Computed values

Q: What does r2SCAN+U give for sodium molybdenum oxide (NaMo2O6) (P4/n, no. 85)?
A: The formation energy from the elements is -2.0 eV per atom.

Task: estimate the r2SCAN+U result for copper zinc oxide (CuZn4O5) (I-4, no. 82).
Answer: formation energy from the elements -1.5 eV per atom